Sr2BiTaO6 [No. 99] was studied in r²SCAN, where its volume equals 16 Å³ per atom.